DFT results

Formula, Space group, Functional, Result
Rb3Mg2NpSe6, C2/m, r²SCAN+rVV10, mean atoms-in-molecules (AIM) basin volume for Rb 27.5 Å^3; mean atoms-in-molecules (AIM) basin volume for Mg 6.4 Å^3; mean atoms-in-molecules (AIM) basin volume for Np 19.5 Å^3; mean atoms-in-molecules (AIM) basin volume for Se 37.1 Å^3
Ca₈Au₃As₂, "Cmmm, no. 65", r2SCAN meta-GGA, mean atoms-in-molecules (AIM) basin volume for Ca 16.2 Å^3; mean atoms-in-molecules (AIM) basin volume for Au 45.8 Å^3; mean atoms-in-molecules (AIM) basin volume for As 48.3 Å^3
TmNiGe, "Pnma, no. 62", r2SCAN meta-GGA, mean atoms-in-molecules (AIM) basin volume for Tm 14.8 Å^3; mean atoms-in-molecules (AIM) basin volume for Ni 15.8 Å^3; mean atoms-in-molecules (AIM) basin volume for Ge 20.0 Å^3
Ag₅Te₆, "C2/m, no. 12", r²SCAN+rVV10, mean atoms-in-molecules (AIM) basin volume for Ag 19.1 Å^3; mean atoms-in-molecules (AIM) basin volume for Te 31.5 Å^3
Cs3Co2F9, C2/c, r²SCAN+U, mean atoms-in-molecules (AIM) basin volume for Cs 33.6 Å^3; mean atoms-in-molecules (AIM) basin volume for Co 7.5 Å^3; mean atoms-in-molecules (AIM) basin volume for F 15.2 Å^3
Pd₆Au₅In, "Immm, no. 71", r2SCAN meta-GGA, mean atoms-in-molecules (AIM) basin volume for Pd 15.6 Å^3; mean atoms-in-molecules (AIM) basin volume for Au 17.7 Å^3; mean atoms-in-molecules (AIM) basin volume for In 14.4 Å^3
Zr₆AuSb₂, "P6̄2m, no. 189", r2SCAN meta-GGA, mean atoms-in-molecules (AIM) basin volume for Zr 18.2 Å^3; mean atoms-in-molecules (AIM) basin volume for Au 28.6 Å^3; mean atoms-in-molecules (AIM) basin volume for Sb 31.5 Å^3
Cd₄PoSe₃, "Pmm2, no. 25", r²SCAN+rVV10, mean atoms-in-molecules (AIM) basin volume for Cd 23.2 Å^3; mean atoms-in-molecules (AIM) basin volume for Po 45.7 Å^3; mean atoms-in-molecules (AIM) basin volume for Se 35.1 Å^3